Computed values

Crystal  Space group  Case  observed  Method  Remark  Result
Si4C3Ge  P-43m, #215  -0.5% biaxial strain in the (001) plane  -  BEEF-vdW  -  cell volume per atom 12.8 Å^3/atom
cubic perovskite CsCaBr3  Pm-3m  +1% uniaxial strain along [001], other dimensions held  -  PBEsol  -  energy relative to the unstrained structure 0.461 meV per atom; longitudinal stress in uniaxial tension (+) or compression (−) 0.473 GPa
NbW5Ta2  I4/mmm  -  -  r2SCAN  -  DOS within ~0.2 eV of E_F 0.478 states/eV per atom
SrCu2O2  I41/amd, #141  -  optical gap = 3.3 eV (tetragonal, direct, approximate)  B3PW91  -  computed bandgap energy 3.54 eV
Ga5Al3N8  R3m, #160  -  -  PBEsol  -  cell volume per atom 11.0 Å^3/atom
Si3CSn2  Imm2, #44  +1.5% biaxial strain in the (100) plane, other dimensions held  -  PBEsol  without LO-TO splitting  ω_max(Γ) 491 1/cm
TiNbPtAl3  Amm2, #38  -  -  OFR2  -  cell volume per atom 15.4 Å^3/atom
NaCl-type MgSe  -  -  -  r2SCAN  without LO-TO splitting  ω_max(Γ) 184 1/cm